First-principles data

monoclinic LiV2O4 (space group P2_1) | r²SCAN+U | ρ_calc: 3.93 g/cm³
rhombohedral Li3Y2AsP2 (space group R-3m) | r²SCAN+rVV10 | ρ_calc: 3.85 g/cm³ | formation energy with respect to competing phases: 20 meV per atom | E_coh: 4.29 eV atom⁻¹
tetragonal Ti3Co5B2 (space group P4/mbm) | r2SCAN | ρ_calc: 7.09 g/cm³
monoclinic SrMnAs2 (space group P2_1/m) | r2SCAN | ρ_calc: 5.18 g/cm³ | formation energy with respect to competing phases: -11 meV per atom | E_coh: 3.63 eV atom⁻¹ | total DOS at the Fermi energy: 0.06 per eV per atom
tetragonal Tl2CaSnTe4 (space group I-42m) | r²SCAN+rVV10 | ρ_calc: 6.66 g/cm³ | E_coh: 3.22 eV atom⁻¹
tetragonal LiMnVF6 (space group P4_2nm) | PBE | ρ_calc: 3.47 g/cm³ | formation energy with respect to competing phases: 7 meV per atom | E_coh: 4.69 eV atom⁻¹; vs expt.: LiMnVF6 (trigonal, LiMnGaF6 type, P321): density 3.705 g/cm³ (X-ray density)
TiCl3 (space group C2/c) | r²SCAN+U+rVV10 | ρ_calc: 2.88 g/cm³; vs expt.: TiCl3 (hexagonal): density 2.64 g/cm³ (298 K)
orthorhombic Ge2AsP3 (space group Pnma) | r2SCAN | ρ_calc: 3.73 g/cm³ | E_coh: 3.49 eV atom⁻¹
CuMnO3 (space group Cmc21) | r2SCAN | ρ_calc: 5.86 g/cm³ | formation energy with respect to competing phases: 140 meV per atom | E_coh: 4.50 eV atom⁻¹
monoclinic Li2ZnTiO4 (space group P2_1) | PBEsol | ρ_calc: 3.54 g/cm³
orthorhombic KBiMn2O6 (space group Ima2) | PBE | ρ_calc: 5.95 g/cm³ | formation energy with respect to competing phases: 188 meV per atom | E_coh: 4.42 eV atom⁻¹ | total DOS at the Fermi energy: 0.49 per eV per atom
trigonal Li2CaPo2 (space group P-3m1) | PBE | ρ_calc: 5.36 g/cm³ | E_coh: 3.05 eV atom⁻¹
monoclinic TlFeS2 (space group C2/m) | PBE | ρ_calc: 5.42 g/cm³ | formation energy with respect to competing phases: 3 meV per atom | E_coh: 3.72 eV atom⁻¹; vs expt.: TlFeS2 (raguinite): density 6.4 g/cm³ (measured specific gravity)
monoclinic Cu2WS7 (space group P2_1) | r²SCAN+rVV10 | ρ_calc: 3.85 g/cm³ | formation energy with respect to competing phases: 57 meV per atom | E_coh: 4.17 eV atom⁻¹
monoclinic Fe2VO4 (space group C2/m) | r²SCAN+U | ρ_calc: 5.00 g/cm³ | formation energy with respect to competing phases: 8 meV per atom
monoclinic NbI2Br2 (space group C2/m) | r²SCAN+rVV10 | ρ_calc: 5.17 g/cm³ | formation energy with respect to competing phases: 37 meV per atom | E_coh: 3.31 eV atom⁻¹
cubic Sr2AgSb (space group Fm-3m) | r2SCAN | ρ_calc: 5.37 g/cm³ | formation energy with respect to competing phases: 89 meV per atom | E_coh: 3.06 eV atom⁻¹
rhombohedral LiMn2AsO6 (space group R3) | r2SCAN | ρ_calc: 4.88 g/cm³ | formation energy with respect to competing phases: 27 meV per atom | E_coh: 4.68 eV atom⁻¹
orthorhombic Ta2BeB (space group Amm2) | PBE | ρ_calc: 13.08 g/cm³ | E_coh: 7.15 eV atom⁻¹ | total DOS at the Fermi energy: 0.38 per eV per atom
monoclinic Li6Ge2O7 (space group C2/c) | r2SCAN | ρ_calc: 3.91 g/cm³ | formation energy with respect to competing phases: 105 meV per atom | E_coh: 4.51 eV atom⁻¹
triclinic K2S2O7 (space group P1) | r2SCAN | ρ_calc: 2.36 g/cm³ | E_coh: 4.29 eV atom⁻¹; vs expt.: K2S2O7 (C2/c): density 2.512 g/cm³ (298 K)
hexagonal Mg2OsSi (space group P6_3/mmc) | r2SCAN | ρ_calc: 6.61 g/cm³ | E_coh: 4.31 eV atom⁻¹ | total DOS at the Fermi energy: 0.545 per eV per atom
cubic MgZr3Pd4 (space group Im-3m) | r2SCAN | ρ_calc: 8.32 g/cm³ | formation energy with respect to competing phases: 90 meV per atom | E_coh: 5.00 eV atom⁻¹ | total DOS at the Fermi energy: 0.89 per eV per atom
alpha-NaFeO2 (space group R-3m) | r2SCAN | ρ_calc: 4.37 g/cm³ | E_coh: 4.60 eV atom⁻¹; vs expt.: NaFeO2 (phase not stated): density 4.05 g/cm³
tetragonal RbMnAs (space group P4/nmm) | r2SCAN | ρ_calc: 4.44 g/cm³ | formation energy with respect to competing phases: -137 meV per atom | E_coh: 2.94 eV atom⁻¹
L-SbOF (space group Pnma) | r²SCAN+D4 | ρ_calc: 5.30 g/cm³ | formation energy with respect to competing phases: -9 meV per atom
hexagonal Mn2BiSb (space group P6_3/mmc) | r2SCAN | ρ_calc: 7.79 g/cm³ | formation energy with respect to competing phases: 36 meV per atom | E_coh: 2.93 eV atom⁻¹ | total DOS at the Fermi energy: 0.22 per eV per atom
hexagonal ThFe3Ni2 (space group P6/mmm) | r2SCAN | ρ_calc: 9.64 g/cm³ | formation energy with respect to competing phases: 90 meV per atom | E_coh: 4.99 eV atom⁻¹ | total DOS at the Fermi energy: 0.83 per eV per atom
monoclinic EuCr2O4 (space group P2/c) | r²SCAN+U | ρ_calc: 6.10 g/cm³ | formation energy with respect to competing phases: 31 meV per atom
Ca2IrH5 (space group P4/nmm) | r2SCAN | ρ_calc: 4.90 g/cm³ | formation energy with respect to competing phases: -58 meV per atom | E_coh: 3.59 eV atom⁻¹; vs expt.: Ca2IrH5 (fluorite-type metal lattice, Fm-3m): density 4.8 g/cm³
NdHg (space group Pm-3m) | r2SCAN | ρ_calc: 10.34 g/cm³ | formation energy with respect to competing phases: -39 meV per atom | total DOS at the Fermi energy: 1.10 per eV per atom
monoclinic Mn2Co2As3S (space group Pm) | PBE | ρ_calc: 7.47 g/cm³ | formation energy with respect to competing phases: 104 meV per atom | E_coh: 3.99 eV atom⁻¹ | total DOS at the Fermi energy: 0.57 per eV per atom